{"formula": "β-Si3N4", "case": "silicon-site titanium, charge -2, spin 1, about Cs symmetry, nucleus: Si with 4 N at 1.64 to 1.77 Å, 2.97 Å from the atom with the most spin, mean of 2 alike", "xc": "PBEsol on HSE06 geometries", "Voronoi spin population of the atom [electrons]": 0.054}
{"formula": "alpha-quartz SiO2", "sg": "P3221", "case": "As on Si's site, charge 0, spin 1/2, about C2 symmetry, nucleus: Si with 4 O at 1.60 to 1.62 Å, 4.55 Å from the atom with the most spin, mean of 2 alike", "xc": "DFT-HSE06", "remark": "this charge is never the stable one", "Voronoi spin population of the atom [electrons]": 0.000}
{"formula": "zinc-blende SiGe", "sg": "F-43m", "case": "vacancy of Ge next to a vacancy of Si, an ordered alloy, charge -1, spin 1/2, about C1 symmetry, nucleus: Si with 4 Ge at 2.39 to 2.42 Å, 2.39 Å from the atom with the most spin", "xc": "PBEsol on HSE06 geometries", "remark": "the ground state is unsure; sensitive to the k-mesh", "Voronoi spin population of the atom [electrons]": 0.028}
{"formula": "HfO2", "sg": "Pca21", "case": "vacancy of Hf, charge -1, spin 1/2, about C1 symmetry, nucleus: Hf with 7 O at 1.98 to 2.27 Å, 4.59 Å from the atom with the most spin", "xc": "r²SCAN on HSE06 geometries", "remark": "the state is in doubt; the electron may be partly the host's own", "Voronoi spin population of the atom [electrons]": 0.000}
{"formula": "hexagonal La2O3", "case": "native oxygen interstitial, charge +1, spin 1/2, about Ci symmetry, nucleus: La with 7 O at 2.29 to 2.73 Å, 2.6 Å from the atom with the most spin, mean of 2 alike", "xc": "DFT-HSE06", "remark": "this charge is never the stable one", "Voronoi spin population of the atom [electrons]": 0.000, "integrated p spin density inside the atomic PAW sphere [electrons]": 0.001, "atomic d spin population ρd (PAW sphere) [electrons]": -0.002}
{"formula": "4H-SiC", "sg": "P63mc", "case": "interstitial Fe, 4H polytype, charge -1, spin 1/2, about C1 symmetry, nucleus: Si with 4 C at 1.88 to 2.00 Å and 1 Fe at 2.22 Å, 2.22 Å from the atom with the most spin", "xc": "r²SCAN on HSE06 geometries", "Voronoi spin population of the atom [electrons]": 0.006}
{"formula": "monoclinic InGaZnO4", "sg": "P2/m", "case": "gallium-site cobalt, Ga and Zn ordered in rows, charge +1, spin 3/2, about Cs symmetry, nucleus: Zn with 4 O at 1.97 to 2.01 Å, 3.36 Å from the atom with the most spin, mean of 2 alike", "xc": "DFT-HSE06", "remark": "the ground state is unsure", "Voronoi spin population of the atom [electrons]": 0.007, "s-orbital spin population in the atom's PAW sphere [electrons]": 0.001, "integrated p spin density inside the atomic PAW sphere [electrons]": 0.003, "atomic d spin population ρd (PAW sphere) [electrons]": 0.004}
{"formula": "diamond cubic Si", "case": "substitutional rhodium, charge 0, spin 1/2, about C3v symmetry, nucleus: Si with 4 Si at 2.35 to 2.36 Å, 3.79 Å from the atom with the most spin, mean of 3 alike", "xc": "DD-PBE0 on HSE06 geometries", "remark": "sensitive to the k-mesh", "Voronoi spin population of the atom [electrons]": 0.027}
{"formula": "w-AlN", "case": "nitrogen antisite on the aluminum site, charge -3, spin 1/2, about C1 symmetry, nucleus: Al with 4 N at 1.81 to 1.90 Å, 2.89 Å from the atom with the most spin", "xc": "DD-PBE0 on HSE06 geometries", "Voronoi spin population of the atom [electrons]": 0.018}
{"formula": "beta-Ga2O3", "case": "oxygen-site carbon, charge +1, spin 1/2, on the O site with 3 Ga at a mean 1.87 Å, about Cs symmetry, nucleus: Ga with 5 O at 1.91 to 2.10 Å and 1 C at 2.27 Å, 2.27 Å from the atom with the most spin", "xc": "DD-PBE0 on HSE06 geometries", "remark": "this charge is never the stable one", "Voronoi spin population of the atom [electrons]": 0.076}
{"formula": "ZB InP", "case": "native indium interstitial, charge +2, spin 1/2, about Td symmetry, nucleus: In with 4 P at 2.62 Å and 6 In at 3.14 Å, part of the defect and with the most spin", "xc": "r²SCAN on HSE06 geometries", "Voronoi spin population of the atom [electrons]": 0.223}
{"formula": "cubic diamond (C)", "case": "substitutional fluorine, charge -2, spin 1/2, about Cs symmetry, nucleus: F with 1 C at 1.31 Å, part of the defect, 1.97 Å from the atom with the most spin", "xc": "r²SCAN on HSE06 geometries", "Voronoi spin population of the atom [electrons]": 0.066}
{"formula": "sapphire (Al2O3)", "case": "aluminum-site zirconium, charge -1, spin 1, about C3 symmetry, nucleus: Zr with 6 O at 2.12 to 2.23 Å, part of the defect and with the most spin", "xc": "DD-PBE0 on HSE06 geometries", "Voronoi spin population of the atom [electrons]": 1.337}
{"formula": "monoclinic ZrO2", "sg": "P21/c", "case": "interstitial F next to interstitial H, charge +1, spin 1/2, about C1 symmetry, nucleus: F with 2 O at 2.14 to 2.31 Å and 3 Zr at 2.25 to 2.47 Å, part of the defect, 2.14 Å from the atom with the most spin", "xc": "DFT-HSE06", "Voronoi spin population of the atom [electrons]": 0.076, "s-orbital spin population in the atom's PAW sphere [electrons]": 0.004, "integrated p spin density inside the atomic PAW sphere [electrons]": 0.070}
{"formula": "wurtzite GaN", "sg": "P63mc", "case": "iron–vacancy defect pair (Fe_{Ga}–V_{N}), charge +2, spin 2, about Cs symmetry, nucleus: Ga with 4 N at 1.94 to 1.96 Å, 3.2 Å from the atom with the most spin, mean of 2 alike", "xc": "PBEsol on HSE06 geometries", "Voronoi spin population of the atom [electrons]": 0.014}
{"formula": "monoclinic HfZrO4", "sg": "Pc", "case": "fluorine–vacancy defect pair (F_{O}–V_{O}), polar orthorhombic phase, Hf and Zr in alternate (001) planes, charge 0, spin 1/2, on the O site with 2 Hf and 1 Zr at a mean 2.11 Å and the O site with 2 Hf and 2 Zr at a mean 2.19 Å, about C1 symmetry, nucleus: F with 2 Hf at 2.19 to 2.28 Å, 1 Zr at 2.31 Å and 1 O at 2.50 Å, part of the defect, 5.12 Å from the atom with the most spin", "xc": "PBEsol on HSE06 geometries", "Voronoi spin population of the atom [electrons]": 0.006}
{"formula": "zinc-blende GaAs", "sg": "F-43m", "case": "As on Ga's site, charge +1, spin 1/2, about Td symmetry, nucleus: Ga with 4 As at 2.45 to 2.46 Å, 4.7 Å from the atom with the most spin, mean of 6 alike", "xc": "DFT-HSE06", "Voronoi spin population of the atom [electrons]": 0.000}
{"formula": "3C-GaP", "case": "interstitial hydrogen atom, charge 0, spin 1/2, about C3v symmetry, nucleus: P with 4 Ga at 2.36 Å, 5.96 Å from the atom with the most spin, mean of 3 alike", "xc": "DFT-HSE06", "remark": "this charge is never the stable one", "Voronoi spin population of the atom [electrons]": 0.011, "s-orbital spin population in the atom's PAW sphere [electrons]": 0.001, "integrated p spin density inside the atomic PAW sphere [electrons]": 0.005}